thermal ALD of CuAl on Al/Cu-terminated η2-CuAl(001) (axes b < c < a) from Cu(P(CH3)3)Cp, then Al(CH3)2Cl, then H2, doses: 10 Pa for 2 s then 100 Pa for 10 s then 100 Pa for 10 s, with 5 s purges | a mean-field microkinetic model on RPBE//rev-vdW-DF2 (worse than guessing on published processes) (remark: this model missed its lab check; the precursor already loosens a ligand as it lands; the model has no sink for the precursor's carbon, so any that stays limits growth; saturation is unsure, as dense layers rebuild the surface; self-limited growth, with solid C favoured; the amount may depend on the film's assumed reach) | net Al loading per cycle at T = 400 °C: 8.2 atoms/nm² | net Cu loading per cycle at T = 400 °C: 8.2 atoms/nm²
reaction HCOOH* → HCO* + OH* on Mo(321) precovered with 1.2 PhEt per nm², 1.67 nm² cell, PhEt: ethylbenzene | harmonic transition-state theory on RPBE//rev-vdW-DF2 | log10 of the rate constant of the forward reaction in s⁻¹ at 200 °C: 9.0 | log10 of the rate constant of the forward reaction in s⁻¹ at 300 °C: 9.7 | log10 of the rate constant of the forward reaction in s⁻¹ at 400 °C: 10.2 | log10(k_rev/s⁻¹) at 300 °C, per site at unit coverages: -6.1